Calculated properties

formula & symmetry & system & functional & remark & result \\
\hline
tetragonal Y5PtS4 & I4/mmm & neutral yttrium vacancy (next to 1 Pt and 5 S), 30-atom cell & HSE06 & - & average DOS within approximately ±0.4 eV of the Fermi level 0.379 states/eV per atom \\
GdNbO4 & C2/c & - & PBEsol & - & E_f -3.21 eV per atom \\
hexagonal FeNi2 & P-62m & (10-10) surface plane, 11.7 Å film & r2SCAN & doubtful: it includes the strain energy of another functional's geometry & surface energy 2.23 J/m^2 \\
ZrPtS2Se2 & P-3m1 & Bi substituting for Se, 1 in 8 & rVV10 & - & average DOS within approximately ±0.4 eV of the Fermi level 0.405 states/eV per atom \\
tetragonal Y4Ru3Rh & P4/mmm & neutral ruthenium vacancy (site 1 of 3), 32-atom cell, from the pure elements & SevenNet-l3i5 (machine-learned potential) & - & defect formation enthalpy ΔH_f 0.45 eV \\
monoclinic VNbO4 & C2/m & - & PBEsol & - & bulk elastic modulus 180 GPa \\
tetragonal LaRhGa3 & I4mm & neutral gallium-on-rhodium antisite, 25-atom cell & HSE06 & - & average DOS within approximately ±0.4 eV of the Fermi level 0.399 states/eV per atom \\
rhombohedral Ti2Ru4PtAl3 & R3m & (11-20) surface plane, 8.5 Å film & HSE06 & - & theoretical bandgap 0.00 eV \\
Pb4SSeTe2 & C2/m & (010) surface, 6.6 Å film & HSE06 & - & theoretical smallest direct gap 0.581 eV \\
monoclinic Y6SbP2S3 & C2/m & - & v2-sregTM & - & average DOS within approximately ±0.4 eV of the Fermi level 0.312 states/eV per atom \\
rhombohedral Ta3Nb3Pt2 & R32 & (10-10) surface plane, 4.2 Å film & r2SCAN & - & average nearest-neighbor distance 2.632 Å; geometric slab thickness excluding atomic radii 2.963 Å; closest atom–atom distance 2.571 Å \\
InAlGa2P2Sb2 & P1 & - & HLE16 & - & m_e* 0.08 m₀ \\
orthorhombic Ba2Au3AgGa4 & C222 & - & HISS & - & average DOS within approximately ±0.4 eV of the Fermi level 0.440 states/eV per atom \\
MgCdZnO3 & C2/m & Ag substituting for Mg, 1 in 6 & r2SCAN & - & energy of substitution 6.00 eV \\
cubic Mg2Th & Fd-3m & neutral magnesium-on-thorium antisite, 24-atom cell, Mg-rich & MS-PBEl & doubtful: it includes the strain energy of another functional's geometry & defect formation enthalpy ΔH_f 0.22 eV \\
rhombohedral Ti2NbTa2C5 & R-3m & substitutional magnesium impurity at the titanium site, 1 in 8 & r2SCAN+D3(BJ)-ATM & - & energy of substitution 3.34 eV \\